DFT results

DFT-r2SCAN gives an O atom (bonded to 1 In and 2 Ga; 3.80 Å from the defect) at interstitial H (charge +1; as a hydroxyl; nearest metals In at 2.4 Å, Zn at 2.5 Å, Zn at 2.6 Å, In at 2.6 Å and Ga at 2.7 Å) in amorphous InGaZnO4 (remark: not checked against measurements; a learned potential made the glass; without the cell's charged background, about 0.2 eV higher per unit of positive charge; with the core hole its sign may differ) an initial-state contribution to the O 1s binding energy shift from the average over O atoms in the defect-free film of -0.16 eV and an O 1s binding energy shift without final-state effects, relative to the same atom in the absence of the defect of 0.07 eV.